Calculated properties

the reaction (CH3)2NNH2* → N(CH3)2* + NH2* on Ir(111) precovered with 2.5 Me-amd per nm² (1.61 nm² cell, Me-amd: N,N'-dimethylacetamidinate) was studied in RPBE//rev-vdW-DF2 (remark: any barrier to entering the layer is left out), where its TS energy vs. gas-phase reactant equals 1.19 eV.
the WF₅–F bond-breaking step WF₆* → WF₅* + F* on Si-terminated t-WSi₂(112) with 3.2 N(CH₃)₂ nm⁻² preadsorbed (slab cell with a surface area of 1.24 nm²) was studied in RPBE//rev-vdW-DF2 (remark: any barrier to entering the layer is left out), where its TS energy vs. gas-phase reactant equals 0.69 eV.
the reaction MoH2Cp2* → MoH2(Cp)* + (Cp)* on Mo(321) precovered with 10.8 H per nm² (1.67 nm² cell) was studied in RPBE//rev-vdW-DF2 (remark: the top lies below the separated reactants or products), where its TS energy vs. gas-phase reactant equals -0.33 eV and its ΔΔE_TS (covered − clean, each vs. gas phase) equals 1.91 eV.
the bond-breaking step CH₃CH₂OH* → CH₃CH₂O* + hydrogen adatom on ruthenium (0001) with a preadsorbed CH₃ density of 5.9 nm⁻² (slab cell with a surface area of 1.02 nm²) was studied in rev-vdW-DF2 (remark: this method missed its lab check on clean surfaces' barriers; any barrier to entering the layer is left out), where its TS energy vs. gas-phase reactant equals 0.20 eV.